ScInGa2O6 in R3 was studied in DFT-PBE, where its length of lattice vector a equals 5.253 angstrom, its c equals 14.22 angstrom, its theoretical density equals 5.794 g/cc and its average nearest-neighbour interatomic distance equals 2.001 angstrom.
Within DFT-PBE, TiCoSi in P-62m ((0001) biaxial strain, ε = +1%) is found to have a length of lattice vector a of 6.084 angstrom, a c of 3.679 angstrom, a theoretical density of 5.698 g/cc, an average nearest-neighbour interatomic distance of 2.427 angstrom, a minimum distance from Si to its nearest neighbors of 2.350 angstrom and a distance from Si to its farthest first-shell neighbor of 2.622 angstrom.
PbTiO3 in R3m was studied in GW (G0W0 from LDA), where its computed smallest direct gap equals 3.691 eV.
La2NiS4 in I4/mmm (-2% axial strain in the [001] direction) was studied in MACE-MPA-0 (machine-learned potential), where its total energy per atom referenced to zero strain equals 3.671 meV per atom and its stress along the uniaxial loading direction (positive for tension) equals -2.566 GPa.
GeBi2Sb2Se7 in P3m1 ((0001) biaxial strain, ε = +1%) was studied in rVV10, where its total energy per atom referenced to zero strain equals 1.433 meV per atom and its mean in-plane stress σ∥ (positive = tensile) equals 0.809 GPa.
Within DFT-PBEsol, SiGe in P3m1 (pressurized to 4 GPa) is found to have a computed band gap Eg of 0.17 eV. In experiments on Si0.5Ge0.5 (alloy, amorphous), the optical gap is 1.45 eV (film, hydrogenated a-Si,Ge:H, about 50 at.% Ge, glow discharge, Tauc plot).
Within DFT-PBE, HfZrN2 in C2/m is found to have a minimum distance from Zr to its nearest neighbors of 2.293 angstrom and a distance from Zr to its farthest first-shell neighbor of 2.313 angstrom.
W2MoReS8 in P-6m2 (at 1 GPa) was studied in DFT (LDA), where its DOS within ~0.4 eV of EF equals 0.299 states/eV per atom.